Computed values

## Ga2TeSe (space group P-6m2), neutral Ga vacancy (next to 1 Ga and 3 Te), 32-atom cell
PBE+D3(BJ) results
remark: doubtful
net μ_spin per cell: 0.333 Bohr magnetons
maximum local spin moment: 0.071 Bohr magnetons

## HfPbGeSiO8 (space group P-1)
r²SCAN results
remark: doubtful
calculated band gap: 1.76 eV

## MoN (space group P63/mmc), W substituting for Mo (site 1 of 2), under -0.8% of biaxial strain in the (0001) plane, 1 in 16
GGA-PBEsol results
electronic DOS in a window of about ±0.4 eV centered on the Fermi energy: 0.402 states/eV per atom

## monoclinic ordered MoS1.75Se0.25 (space group Cm)
PET-MAD-S 1.6+D3(BJ) (machine-learned potential) results
bulk modulus B: 52 GPa

## zincblende Si0.5Ge0.5(110) surface, H-terminated 9.9 Å slab
GGA-PBE results
calculated direct band gap: 1.115 eV

## tetragonal NaCuSe(100) surface (space group P4/nmm), slab thickness = 10.1 Å
r²SCAN results
surface energy: 0.47 J m-2

## tetragonal TiIrO4 (space group I-4m2), neutral antisite Ir on the Ti sublattice (IrTi), 30-atom cell, chemical potentials of the pure elements
PET-OMat-S (machine-learned potential) results
formation energy E_f: 7.30 eV

## HfZrO4 (space group P21), (001) surface, 10.6 Å film
GGA-PBE results
remark: doubtful: the cells may differ in a second way, such as a distortion that only some of them made, so their differences needn't come from the stated change
surface energy: 2.29 J m-2

## trigonal B6N3AsP2 (space group P31m)
GFN1-xTB (tight binding) results
CBM effective mass: 0.65 m₀

## tetragonal ordered Sc0.75Al0.25N(100) surface (space group I4/mmm), slab thickness = 4.4 Å
GGA-PBEsol results
calculated band gap: 0.81 eV

## MgZnO2 (space group R-3m), (10-10) surface, 4.3 Å film
GGA-PBEsol results
nearest-neighbor distance averaged over all atoms: 1.894 Å
slab thickness d between the centres of the outermost atoms: 4.442 Å
shortest interatomic distance: 1.764 Å

## HfTiSe4 (space group P-3m1), neutral Ti vacancy, 24-atom cell
r²SCAN results
electronic DOS in a window of about ±0.4 eV centered on the Fermi energy: 0.366 states/eV per atom

## orthorhombic NiSi3P4 (space group Fmm2), substitutional Ga on the Si site (GaSi) (site 2 of 2), +0.75% biaxial strain in the (110) plane, 1/12 doping
GGA-PBE results
calculated largest gap near EF: 0.207 eV
calculated energy gap between occupied and unoccupied states: 0.000 eV

## trigonal Sn3Ge6SeS5Te3 (space group P31m)
LDA results
remark: doubtful
harmonic average of the effective mass of holes over crystal directions: 0.364 m₀

## Ga2Al2P3As (space group Amm2)
HSE results
calculated band gap: 2.09 eV

## BaSnS2 (space group P21/c), (010) surface, 17.8 Å film
PET-OMAD-S (machine-learned potential) results
surface energy: 0.21 J m-2

## Mn3O4 (space group I41/amd), Sn substituting for Mn (site 1 of 2), 1 in 12
GGA-PBEsol results
remark: doubtful: the moment doesn't fit the electron count, so bands are partly filled on this k-mesh
net μ_spin per cell: 16.61 Bohr magnetons
maximum local spin moment: 4.043 Bohr magnetons

## ScInN2 (space group C2/m)
PET-MAD-S 1.6+D3(BJ) (machine-learned potential) results
lowest optical phonon frequency at Γ (imaginary shown as negative): 123.7 1/cm

## TaNbN2 (space group Pmc21), (010) surface, 5.7 Å film
GGA-PBE results
nearest-neighbor distance averaged over all atoms: 2.005 Å
slab thickness d between the centres of the outermost atoms: 4.261 Å
shortest interatomic distance: 1.980 Å

## orthorhombic TiMoSi2(100) surface (space group Pmn21), slab thickness = 4.0 Å
GGA-PBE results
electronic DOS in a window of about ±0.2 eV centered on the Fermi energy: 0.878 states/eV per atom

## alpha-GeTe (space group R3m), (11-20) surface, 6.2 Å film
HSE06@PBE results
calculated band gap: 0.75 eV
experiment: bulk GeTe (R3m): optical gap 0.5 eV

## MgZn5O6 (space group C2), (100) surface, 4.8 Å film
PBE+D3(BJ) results
IP: 5.99 eV

## Hg4S2SeTe (space group Cm)
GGA-PBEsol results
remark: without LO-TO splitting
highest Γ-point phonon frequency: 254 1/cm

## ScGeSbTe4, neutral antisite Te on the Sb sublattice (TeSb) in a sheet, 28-atom simulation cell
vdW-DF results
remark: doubtful
work function φ: 4.86 eV